DFT-r2SCAN gives a Zn atom (bonded to 4 O; 3.03 Å from the defect) at interstitial H (charge -1; as a hydroxyl; nearest metals Zn at 2.4 Å, In at 2.5 Å, Zn at 2.6 Å, In at 2.7 Å and Zn at 2.7 Å) in In-Zn-O in the amorphous phase (In:Zn at. ratio 1:2) (remark: such values missed their lab check; a learned potential made the glass; it may ionize in a larger cell; metals trap two of the electrons, and in HSE06 such forms are almost never as stable as charge +1) a ⁶⁷Zn quadrupole coupling constant (C_Q) of -7.7 MHz and an electric field gradient asymmetry parameter of 0.41.
HSE06 on r²SCAN geometries gives a Zn atom (bonded to 4 O; 2.45 Å from the defect) at an O vacancy (charge +2; the missing O was bonded to 1 In and 3 Zn; nearest metals Zn at 1.9 Å, Zn at 2.4 Å, Zn at 2.4 Å, In at 2.6 Å and Zn at 3.1 Å) in amorphous In-Ga-Zn-O (In:Ga:Zn = 2:1:2) (remark: such values missed their lab check; a learned potential made the glass) a ⁶⁷Zn quadrupole coupling constant (C_Q) of -20.6 MHz.
r²SCAN with semicore states gives a Zn atom (bonded to 4 O at 1.96 to 2.12 Å) in amorphous In-Ga-Zn-O (In:Ga:Zn = 1:2:1) (defect-free, quenched sample 8) (remark: such values missed their lab check; a learned potential made the glass) a ⁶⁷Zn quadrupole coupling constant (C_Q) of -22.8 MHz.
LAK on r²SCAN geometries gives a Zn atom (bonded to 5 O; to 4 O without the defect; 2.22 Å from the defect) at interstitial H (charge -1; as a hydroxyl; nearest metals Zn at 2.2 Å, In at 2.4 Å, In at 2.6 Å, Zn at 2.7 Å and Zn at 2.8 Å) in amorphous In-Ga-Zn-O (In:Ga:Zn = 2:1:3) (remark: such values missed their lab check; a learned potential made the glass; it may ionize in a larger cell; metals trap two of the electrons, and in HSE06 such forms are almost never as stable as charge +1) a ⁶⁷Zn quadrupole coupling constant (C_Q) of -16.1 MHz.